Simulation summary

r²SCAN+rVV10 gives Ir₂VO₇ [Pna2₁] a V/N of 10.4 Å3/atom.